Computed values

Q: What does DD-RSH-CAM give for ZnO [P3m1] (+2.4% uniaxial strain along [11-20], other dimensions held)?
A: The strong-absorption edge at α = 10 × 10⁴ cm⁻¹ is 3.308 eV, the power reflection coefficient at 589 nm is 9.979 %, the refractive index at a wavelength of 589 nm is 1.923, the optical extinction coefficient at a wavelength of 589 nm is 0.000, the refractive index at a wavelength of 193 nm is 1.853 and the optical extinction coefficient at a wavelength of 193 nm is 0.340.
When unstrained ZnO (wurtzite, P63mc) is measured, the refractive index is 2 (300 K).

Q: What does TASK give for Ga4Al2AsSb5 [C2] (-1% biaxial strain in the (001) plane)?
A: The computed E_gap is 1.3 eV.

Task: estimate the r²SCAN+D3(BJ)-ATM result for Pd5Cu3 [I4mm, No. 107].
Answer: volume 14 A^3/atom

Q: What does MVS give for NiMn [P4/mmm]?
A: The density of states N(E) averaged over approximately E_F ± 0.4 eV is 0.791 states/eV per atom and the maximum local spin moment is 3.441 μ_B.

Task: estimate the OFR2 result for NbW3S4Se4 [Imm2, No. 44].
Answer: density of states N(E) averaged over approximately E_F ± 0.4 eV 0.309 states/eV per atom

Q: What does EAM (force field) give for Ti2Fe [I4/mmm, No. 139] (remark: doubtful: it relaxed to a cell whose proportions differ from the given one's by over 8%)?
A: The second-order elastic constant C44 is 84.03 GPa, the VRH Poisson's ratio is 0.357, the polycrystalline P-wave velocity is 5.733 km s⁻¹, the polycrystalline transverse sound velocity is 2.700 km s⁻¹ and the Debye temperature Θ_D from the average sound velocity is 365.9 K.

Q: What does HSE06+D3 give for ditellurium iodide (Te2I) [C2/m, No. 12] (+2.25% shear strain between [001] and [010])?
A: The mean nearest-neighbour (NN) spacing is 2.922 Å, the shortest bond length from Te to its first coordination sphere is 2.806 Å and the first-shell Te bond distance (max.) is 3.080 Å.

Q: What does PET-OMAD-S (machine-learned potential) give for RbNiO6I [P312, No. 149]?
A: The Hill shear modulus is 28.65 GPa, the modulus of elasticity (Hill average) is 73.36 GPa, the second-order elastic constant C11 is 157.6 GPa, the second-order elastic constant C12 is 63.09 GPa, the second-order elastic constant C13 is 19.77 GPa and the second-order elastic constant C33 is 58.58 GPa.